First-principles data

NbPdGe (space group P-6m2), on the lattice of HfPdGe
functional: SCAN+rVV10
N(E) within ~0.2 eV of EF: 0.691 states/eV per atom
average electron speed at the Fermi level: 3.050 10⁵ m/s

La₂MgO₂ (space group I4/mmm, #139)
functional: LDA
N(E) within ~0.2 eV of EF: 0.730 states/eV per atom

ZrCuAl (space group P63/mmc)
functional: r2SCAN
N(E) within ~0.2 eV of EF: 0.747 states/eV per atom
polarization-averaged intraband plasma energy: 3.832 eV
ab-plane unscreened plasma frequency: 3.643 eV
ħω_p,c: 4.185 eV
mean ρ0 × λ over crystal directions: 13.67 10⁻¹⁶ Ω m²
ρλ perpendicular to the c-axis: 15.72 10⁻¹⁶ Ω m²

Y2ZrAs3 (space group I4/mmm)
functional: BEEF-vdW
N(E) within ~0.2 eV of EF: 0.308 states/eV per atom

Rh₃Ga₂Al (space group P4/mmm, #123), on the lattice of Co3Ga2Al
functional: PBEsol
N(E) within ~0.2 eV of EF: 0.273 states/eV per atom

TaRu₅Si₄ (space group P4/mmm, #123), +1.5% biaxial strain in the (110) plane
functional: r2SCAN
N(E) within ~0.2 eV of EF: 0.357 states/eV per atom
average in-plane stress (σxx + σyy)/2 (tensile > 0): 5.132 GPa

HfZrC (space group Pmn2₁, #31)
functional: BEEF-vdW
N(E) within ~0.2 eV of EF: 0.671 states/eV per atom

Nb2PtAl3 (space group Cmmm), +2% biaxial strain in the (001) plane
functional: r2SCAN
N(E) within ~0.2 eV of EF: 0.399 states/eV per atom
energy difference ΔE with respect to the unstrained lattice: 8.338 meV/atom
average in-plane stress (σxx + σyy)/2 (tensile > 0): 3.661 GPa

CaAg₃Zn₂ (space group Cmmm, #65)
functional: r2SCAN+D3(BJ)-ATM
N(E) within ~0.2 eV of EF: 0.416 states/eV per atom

TaMo₇ (space group P4/mmm, #123)
functional: LDA
N(E) within ~0.2 eV of EF: 0.538 states/eV per atom

RuAl₇ (space group Cmmm, #65)
functional: r2SCAN
N(E) within ~0.2 eV of EF: 0.450 states/eV per atom

Mg₄IrAuSn₂ (space group P-6m2, #187)
functional: HISS
N(E) within ~0.2 eV of EF: 0.184 states/eV per atom